{"formula": "C40 TaSi2", "sg": "P6422", "xc": "r2SCAN", "mass per unit volume [g/cm^3]": 9.11, "energy above the convex hull of competing phases [meV atom⁻¹]": -104, "atomisation energy per atom [eV per atom]": 6.22, "N(EF) [per eV per atom]": 0.31, "observed": "density = 9.14 g/cm³ (hexagonal, theoretical density)"}